Formula; Space group; Functional; Remark; Elastic constant (C44) [GPa]; Elastic constant (C55) [GPa]; Elastic constant (C66) [GPa]; Elastic constant (C15) [GPa]; Elastic constant (C25) [GPa]; Elastic constant (C35) [GPa]
Mg2In3Bi4; C2/m; r2SCAN+rVV10; elastically unstable; 9.9; 13.2; -1.4; -7.6; 6.6; -3.7